{"compound": "interstitial H at the coincidence interface of B20 CoSi(001) with Ta-terminated WC-type TaN(0001)", "system": "energetically preferred site, 1.54 nm² of interface per solute atom, 8:21 surface cells matched at 0°, mismatch strain of -0.5% and -1.5% taken up by TaN", "method": "DFT-r2SCAN", "remark": "an idealized interface, with no sites tried inside the TaN; the host has moments that may be an artifact; the interface was relaxed in a higher electronic state", "distance between the hydrogen solute and its closest tantalum neighbor [Å]": 1.86, "distance between the hydrogen solute and its closest silicon neighbor [Å]": 2.22, "atoms-in-molecules (AIM) charge of the H solute atom [e]": -0.61, "Voronoi cell volume of the H solute [Å³]": 9.5}
{"compound": "cubic Al2Pt", "space_group": "No. 225", "system": "interstitial C diffusion, highest-energy TS for 3D migration, C coordination: 2 Al + 2 Pt", "method": "DFT-r2SCAN", "Bader charge on C [e]": -1.70, "C Bader volume [Å³]": 15.0}
{"compound": "amorphous Al2O3 with one added Rh atom", "system": "q = -1, E_F = E_g/2 above the VBM, average of the lowest-energy sites of all cells", "method": "PBEsol on r2SCAN geometries", "remark": "not checked against measurements; a learned potential made the glass", "dissolution energy relative to bulk Rh [eV]": 3.91, "solution energy relative to a free Rh atom [eV]": -2.77}
{"compound": "gas-phase reaction Si(OH)(OtBu)3 + H2O → Si(OH)2(OtBu)2 + tBuOH", "method": "transition-state theory on ωB97M(2)//PBE0-D3(BJ)", "remark": "not checked against measurements; the barrier from the reactants' complex may be much higher", "log10 of the pseudo-first-order rate constant in s⁻¹ at 100 Pa of co-reactant and 200 °C": -11.2, "log10 of the pseudo-first-order rate constant in s⁻¹ at 100 Pa of co-reactant and 300 °C": -9.0, "log10 of the pseudo-first-order rate constant in s⁻¹ at 100 Pa of co-reactant and 400 °C": -7.5}
{"compound": "a shorted capacitor of polar (Pca21) Hf0.5Zr0.5O2 (001) between W(110) electrodes", "system": "8 cation planes thick, ordered alloy, bcc W strained to fit the film, abrupt single-domain model, polarization counted from cubic fluorite, with 1/2 O added and 1/2 H added for each outermost cation at its top interface, polarized away from the top interface", "method": "LDA on r2SCAN+rVV10 geometries", "remark": "the same calculation in HSE06 missed its lab check", "E_C − E_F at the interface that the polarisation points away from [eV]": 1.36, "electron injection barrier at the electrode to which the polarization points [eV]": 1.54, "p-type Schottky barrier with polarisation pointing away from the interface [eV]": 2.63, "E_F − E_V at the interface that the polarisation points towards [eV]": 2.44}
{"compound": "MoCl5 adsorbed on the clean α-MoO3(010) surface", "system": "intact molecule, surface coverage 0.77 nm^-2", "method": "r2SCAN+rVV10", "remark": "not checked against measurements; the gap nearly closes, so it's sensitive to the cell and method", "ΔE_ads (negative means binding) [eV]": -0.79}
{"compound": "aqueous reaction H11N7Si4 (SMILES N[Si]12N[SiH]3N[SiH](N[SiH](N3)N1)N2) + H2O → H13N7OSi4 (SMILES N[SiH]1N[SiH]2N[SiH](N1)N[Si](N)(O)N2)", "system": "un-ionized molecules at 1 M in pure water, without explicit solvation", "method": "LC-ωPBE-D3(BJ)/SMD//B3LYP-D4", "remark": "checked against only a few measurements", "reaction Gibbs energy Δ_rG at 25 °C [kJ mol⁻¹]": -79.4}
{"compound": "reaction acac* + HI* → Hacac* + I* on Mo(110)", "system": "Hacac: acetylacetone (enol), acac: acetylacetonate", "method": "harmonic transition-state theory on RPBE//rev-vdW-DF2", "log10 of the site-normalized forward rate constant in s⁻¹ at unit coverages, 200 °C": 10.4, "log10 of the site-normalized forward rate constant in s⁻¹ at unit coverages, 300 °C": 10.7, "log10 of the site-normalized forward rate constant in s⁻¹ at unit coverages, 400 °C": 10.9, "base-10 logarithm of the per-site reverse rate constant in s⁻¹ at 300 °C and unit coverages": 2.9}
{"compound": "Si-I", "system": "substitutional Mn, charge state 0, 3 unpaired spins", "method": "HSE06 (partly with r2SCAN force constants) + T-matrix and Boltzmann transport", "remark": "the same calculation in r2SCAN missed its lab check; leaves out scattering by the defect's spin or reorientation; rough, as it's largely extrapolated to long waves; rough, as its electronic state depends on the k-points", "lattice thermal conductivity κ_L (300 K, 1e21 defects/cm³) [W/(m K)]": 12.0}
{"compound": "In2O3 in the amorphous phase", "system": "In atom (bonded to 4 O; to 5 O without the defect; 3.70 Å from the defect) at an O vacancy (charge 0; the missing O was bonded to 4 In; nearest metals In at 1.8 Å, In at 2.0 Å, In at 2.6 Å, In at 3.0 Å and In at 3.7 Å)", "method": "DFT-r2SCAN", "remark": "not checked against measurements; a learned potential made the glass; it may ionize in a larger cell; with the core hole its sign may differ", "In 1s binding energy shift without final-state effects, relative to the In average in the defect-free film [eV]": 0.36, "initial-state ΔBE(In 1s) vs. the same atom without the defect [eV]": 0.23}
{"compound": "reaction of SiH2Cl2 with CH3CH(CH3)OH to form SiH2ClOCH(CH3)2 and HCl in the gas phase", "method": "ωB97X-D3(BJ)", "ΔS‡(298 K, 1 bar) relative to separated reactants on the singlet surface [J/(mol K)]": -180.8, "zero-point energy correction to the activation enthalpy from separated reactants (singlet pathway) [kJ mol⁻¹]": 0.0}
{"compound": "second intermediate in the aqueous cleavage of the Si-N bond of Si(OSiH3)2(OH)-NHSiH3 (a cluster model of silicon oxynitride) by water", "system": "3 further explicit waters, in pure water, associative path; at this point: adduct", "method": "B3LYP-D4/C-PCM", "Si–N_LG distance (LG: leaving group) [Å]": 1.780}
{"compound": "substitutional Sb on one Al site 1.1 Å below the Al-terminated Al3Ta(110) surface", "system": "antimony relaxes away from the ideal site", "method": "rev-vdW-DF2", "Δz of Sb from the topmost clean-surface atoms (positive outward) [Å]": 0.80, "off-center displacement of Sb [Å]": 1.85, "distance from the antimony atom to its nearest aluminum neighbor [Å]": 2.76, "distance from the antimony atom to its nearest tantalum neighbor [Å]": 3.31, "Sb Bader charge [e]": -1.13, "largest shift in a host atom's position [Å]": 0.11}
{"compound": "LiMgPdSb", "space_group": "F-43m", "system": "r2SCAN structure", "method": "DFT-PBEsol", "remark": "the lattice has imaginary phonons at 295 K in one or more functionals", "ballistic conductance per unit area across the (001) plane [×10¹⁵ S/m²]": 0.178, "ballistic conductance per unit area across the (110) plane [×10¹⁵ S/m²]": 0.179, "ballistic conductance per unit area across the (111) plane [×10¹⁵ S/m²]": 0.180}
{"compound": "AlN(10-10), with one NH2 on each top Al and one H on each top N", "system": "reaction N-H* + SiH2Cl2 → N-SiH2Cl* + HCl (first ligand exchange), 0.93 nm² cell", "method": "rev-vdW-DF2//r2SCAN+rVV10", "remark": "not checked against measurements", "precursor-state adsorption energy before reaction (negative = bound) [eV]": -0.88, "ΔE_rxn from the separated reactants to the separated products [eV]": 0.03, "reaction energy at the most stable site found, from separated reactants to separated products [eV]": -0.12, "product-complex energy relative to the separated reactants (products adsorbed, not yet desorbed) [eV]": -0.41, "desorption energy of the volatile product [eV]": 0.45}
{"compound": "amorphous Si3N4 with 4.3 NH2 and 4.3 NH per nm²", "system": "reaction N-H* + Ru(EtCp)2 → N-Ru(EtCp)* + EtCpH (Ru(EtCp)2 = bis(ethylcyclopentadienyl)ruthenium) at a full inhibitor layer of hexafluoroacetylacetone (enol) (bound by Hhfac + NH2* → C5HO2F6* + NH3; 1.7 per nm²), less one molecule per cell,, 1.16 nm² cell, gas at 10 Pa", "method": "transition-state theory on optB88-vdW//r2SCAN+rVV10", "remark": "not checked against measurements; its edge-sharing tetrahedra may be unusually reactive; one patch of a glass that a learned potential made; the slab has a lower form; with estimated vibrations", "log10(r_net / s⁻¹) per site at 150 °C, competing reactions neglected": -16.9, "log10(r_net / s⁻¹) per site at 250 °C, competing reactions neglected": -11.3, "log10(r_net / s⁻¹) per site at 350 °C, competing reactions neglected": -9.4}